Computed values

Task: estimate the rev-vdW-DF2 result for a single Na adatom on θ-TaN(0001) where NH fills every position of the next N (remark: an idealized termination).
Answer: shortest interatomic distance to H at the top of the lowest hopping barrier 2.20 Å, zTS − z_top(clean) for the lowest-barrier hop 0.75 Å, atoms-in-molecules (AIM) charge at the saddle point of the minimum-barrier hop 0.81 e and magnitude of the Hirshfeld atomic spin population N↑ − N↓ of the adatom at the easiest hop's saddle point 0.00 Bohr magnetons

Task: estimate the optB88-vdW//rev-vdW-DF2 result for Al(CH3)2Cl adsorbed on Al/Rh-terminated RhAl(110) precovered with 15.8 Al per nm² (1.01 nm² cell) (remark: the same calculation in rev-vdW-DF2 missed its lab check on clean surfaces).
Answer: binding energy to the surface (negative if bound) -1.41 eV and adsorption energy difference from the bare surface (positive if weaker) 0.16 eV

Task: estimate the HSE result for an O vacancy in amorphous In-Sn-Zn oxide (In:Sn:Zn = 3:1:2) (mean over 3 sites with 2 In + 1 Sn + 1 Zn around the O site) (remark: a learned potential made the glass; not checked against measurements).
Answer: lowest single-hop vacancy migration barrier, charge +2 0.43 eV

Q: What does r2SCAN + a Boltzmann size-effect model give for the Lu-Ni-Al compound Lu2Ni2Al (space group Immm, #71) ((010) single crystal, transport along [100], fully diffuse surface scattering (p = 0)) (remark: not checked against measurements; its bulk resistivity comes from a calculation that missed its lab check)?
A: The 295 K resistivity of a 5 nm-thick film is 15.1 μΩ·cm, the 295 K resistivity of a 10 nm-thick film is 12.9 μΩ·cm and the 295 K resistivity of a 20 nm-thick film is 11.7 μΩ·cm.

Task: estimate the rev-vdW-DF2 result for an ordered monolayer of the thiol C12H10S (R-SH → RS* + ½ H2, R = biphenyl-4-yl) on pristine (110) facet of Ta (grafting density 5.21 molecules/nm², 2 per simulation cell) (remark: this kind of calculation missed its lab check; such tilts were far too large).
Answer: tail tilt ⟨θ⟩ from the surface normal 12 °

Task: estimate the transition-state theory on HSE06-D3(BJ)//r2SCAN+rVV10 result for the reaction ZnEt* → Zn* + Et* (further dissociation; following ZnEt2 → ZnEt* + Et*; the grafted Zn is bonded to two O of the surface) on (101)-oriented anatase TiO2 with a clean surface (cell cross-section 1.16 nm² parallel to the surface) (remark: not checked against measurements; a lower path may exist).
Answer: log10[k(100 °C)/s⁻¹] -4.7, log10[k(200 °C)/s⁻¹] -1.1, log10[k(300 °C)/s⁻¹] 1.2 and log10[k(400 °C)/s⁻¹] 2.8

Task: estimate the r²SCAN result for Au migration by the interstitial mechanism in zinc-blende GaP (space group F-43m) (path: the lowest for long-range travel, charge +1) (remark: a rival form or path lies close; not checked against measurements).
Answer: minimum eigenvalue of ΔPij = Pij(saddle) − ⟨Pij(ground state)⟩, averaged over orientations, P being the elastic dipole tensor (positive for expansion) -5.6 eV, middle eigenvalue of ΔP = P_saddle − ⟨P_ground state⟩, with ⟨ ⟩ the average over orientations (positive for lattice expansion) -2.2 eV and largest eigenvalue of ΔPij = Pij(saddle) − ⟨Pij(ground state)⟩ averaged over orientations (positive for lattice expansion) 6.7 eV

Q: What does r2SCAN-D4//ωB97X-D3(BJ) give for the reactant complex for gas-phase abstraction from Al(C2H5)3 by CF3 to give Al(CH3CH)(C2H5)2 and CHF3 (doublet state) (remark: not checked against measurements)?
A: The ΔH(298 K) relative to separated reactants is -84.0 kJ/mol.

Task: estimate the GGA-PBEsol result for In-Lu codoped zincblende AlN with 4.17% and 4.17% of the cations replaced, respectively (0 GPa, Al44In2Lu2N48 quasirandom supercell, single configuration) (remark: the same calculation in HSE06 missed its lab check).
Answer: computed energy gap (counting any defect levels) 2.99 eV

Q: What does RPBE ΔSCF on r2SCAN+rVV10 geometries give for an In atom (bonded to Cl, and to Si of the surface) of intact adsorbed InCl3 on clean NiSi(010) (Pnma setting, b the shortest axis) (coverage = 0.89/nm2) (remark: not checked against measurements; the thin slab distorts; the surface is metastable, as it has a lower form; partly dissociated, with a bond stretched by over 18%; at best metastable, as a reacted form is lower)?
A: The shift in In 3d5/2 core ionisation energy (binding energy plus adsorbate-free surface work function) relative to indium attached to 3 Cl in InCl3 gas is -4.18 eV.

Q: What does LAK on r2SCAN geometries give for an O atom (bonded to 2 In, 1 Ga and 1 Zn; 2.72 Å from the defect) at interstitial H (charge +1; as a hydroxyl; nearest metals Zn at 2.3 Å, In at 2.6 Å, In at 2.6 Å, In at 2.6 Å and In at 3.0 Å) in amorphous In-Ga-Zn oxide (In:Ga:Zn = 3:1:1) (remark: such values missed their lab check; a learned potential made the glass; the structure isn't a minimum in HSE06; includes a lasting rearrangement of the glass)?
A: The NQCC C_Q for ¹⁷O is 2.07 MHz.

Q: What does r²SCAN give for Al diffusion along the coincidence interface of Ru(0001) with Ta-terminated WC-type TaN(0001) (matched at 16:13 surface cells, rotated by 13.9°, TaN strained by 2.2% and 2.2%) (remark: this method missed its lab check; an idealized interface)?
A: The Al_Ru–V_Ru pair migration barrier along [2-1-10] is 2.29 eV and the Al_Ru–V_Ru pair migration barrier along [01-10] is 2.29 eV.

Task: estimate the RPBE ΔSCF on r2SCAN+rVV10 geometries result for a surface Ti atom (bonded to 8 Si, and to I of the adsorbate; level with the adsorbate-free surface's top heavy atom; one of 4 alike) beside reacted SiI4 (split into Si (on Si and Ti) and 4 × I (on Ti)) on bare (001) surface of C54-TiSi2 (coverage = 0.64/nm2) (remark: its lab check passed, but had no case like this; the thin slab distorts; the surface is metastable, as it has a lower form; other products may be lower).
Answer: Ti 2p3/2 binding energy shift relative to the substrate peak 0.63 eV

Task: estimate the GGA-PBEsol result for Ni in the Σ5 (001) twist grain boundary of FCC Cu (solute concentration at the boundary of 1 atom/0.64 nm²) (remark: the same calculation in r2SCAN missed its lab check).
Answer: segregation energy at the most stable site, relative to a substitutional site in bulk Cu (negative = favorable segregation) 0.02 eV

Q: What does r2SCAN-D4/SMD//B3LYP-D4 with no outer waters and a literature proton hydration energy give for the ionization equilibrium [Ba(C2H4NO2)(H2O)8]⁺ ⇌ H⁺ + [Ba(C2H4NO2)(OH)(H2O)6] + H2O in aqueous media (ligand, in any protonation state: glycinate) (remark: the same calculation in ωB97M-V/SMD missed its lab check; the method's mean absolute error on like measurements is 4.0 log units)?
A: The acid dissociation exponent at 25 °C is 17.3.

Task: estimate the HISS result for the Se_Zn defect in ZnSe (zinc selenide) (N↑ − N↓ equivalent to 0 μB at q = +2 and 1 μB at q = +1) (remark: a lower electronic state was found; such values missed their lab check).
Answer: Eem for electron capture at q = +2 (vertical, if radiative) 1.57 eV and E_abs for hole photoemission to the valence band from q = +2 (vertical) 1.29 eV

Q: What does HSE give for the Tc_Si defect in beta-N4Si3 (charge -2, spin 1/2, about C1 symmetry, nucleus: N with 2 Si at 1.64 to 1.65 Å and 1 Tc at 1.96 Å, 1.96 Å from the atom with the most spin)?
A: The isotropic part of the nitrogen-14 hyperfine tensor is 4.71 MHz, the dipolar hyperfine coupling T of ¹⁴N (A∥ = A_iso + 2T) is 2.64 MHz, the ¹⁴N nuclear quadrupole coupling constant is 0.89 MHz, the EFG asymmetry parameter η is 0.64, the atomic spin population (Voronoi partitioning) is 0.051 electrons and the net s-electron spin within the atom's projector augmented-wave sphere is 0.002 electrons.

Q: What does r²SCAN give for a free-standing 2.92 nm thick (110) film of PtAl2 (space group Fm-3m) (14 atomic layers, 300 K, current along [1-10]) (remark: not checked against measurements)?
A: The G_ball/W (ΔEF = -0.2 eV) is 26.1 G₀/nm, the G_ball/W (ΔEF = -0.1 eV) is 26.6 G₀/nm, the G_ball/W (ΔEF = +0.1 eV) is 25.9 G₀/nm and the G_ball/W (ΔEF = +0.2 eV) is 26.6 G₀/nm.

Q: What does harmonic transition-state theory on RPBE//rev-vdW-DF2 give for the Si2Cl6* → 2 SiCl3* step on the Si-terminated TaSi2(10-12) surface at a precoverage of 6.5 CH3 per nm² (1.53 nm² of surface per periodic cell) (remark: the surface itself rearranges; the barrier may be too low, as DFT didn't follow the whole path; may be too fast, as any rise to the separated fragments isn't counted; the reactant is unbound in this method, so this means little)?
A: The log10 k_fwd (s⁻¹) at 200 °C is -10.9, the log10 k_fwd (s⁻¹) at 300 °C is -6.4 and the log10 k_fwd (s⁻¹) at 400 °C is -3.3.

Q: What does PBEsol ΔSCF on r2SCAN geometries give for the Au_Ge defect in Ge (at the measured lattice, charge -1, atom: Ge with 3 Ge at 2.42 to 2.45 Å and 1 Au at 2.43 Å, 2.4 Å from the defect) (remark: such values missed their lab check; the ground state's spin is unsure; one k-point can split like atoms by about 0.3 eV; less sure, as charge may have moved towards the hole)?
A: The Ge 2p core-level shift (CLS) referenced to the ideal bulk crystal is -0.69 eV.

Task: estimate the RPBE on r2SCAN geometries result for the Sc_Ta defect in Ta2C (tantalum carbide) (space group P-3m1, #164) (remark: not checked against measurements).
Answer: Sc impurity formation energy, referenced to bulk Sc and bulk Ta 0.55 eV

Q: What does HSE06 on r2SCAN geometries give for an O atom (bonded to 1 In and 2 Ga at 1.85 to 2.08 Å) in amorphous In-Ga-O with In:Ga = 1:1 (undefected host, quenched structure no. 6) (remark: such values missed their lab check; a learned potential made the glass)?
A: The NQCC C_Q for ¹⁷O is 5.14 MHz.

Q: What does r2SCAN+rVV10 on rev-vdW-DF2 geometries give for an ordered monolayer of C6H6O (R-OH → RO* + ½ H2, R = phenyl) on pristine (111) facet of Pt (grafting density 5 molecules/nm², 2 per simulation cell) (remark: not checked against measurements)?
A: The average reaction energy per adsorbate (uncoated surface and gas as reference, negative = favourable) is -0.16 eV and the work function of the unfunctionalized surface is 5.84 eV.

Q: What does DD-r2SCAN give for La on Zr's site next to Sc on Hf's site in HfZrO4 (space group Pc) (an ordered alloy, in its lowest form at each charge) (remark: not checked against measurements)?
A: The V_rel (q = 0) is 12.8 Å³, the strain derivative of the formation energy in charge state 0 under tensile biaxial strain in the (001) plane is -197 meV/% and the strain derivative of the defect formation energy under uniaxial tension along [100], charge state 0 is -76 meV/%.